| formula | space group | system | method | result |
|---|---|---|---|---|
| PbSn4Se5 | I4/mmm, tetragonal | - | DFT-PBEsol | V/N 27 Å^3/atom |
| InGa3Se2S2 | P3m1 | - | PET-OMAD-S+D3(BJ) (machine-learned potential) | bulk modulus 39 GPa |
| LiLu4AlS8 | F-43m, cubic | - | optB88-vdW | formation enthalpy -2.1 eV atom⁻¹ |
| NiSnO2Cl2 | - | two-dimensional structure, -0.75% uniaxial strain along the shortest lattice vector | PBE+U | largest single-site spin moment (m_max) 1.729 μ_B |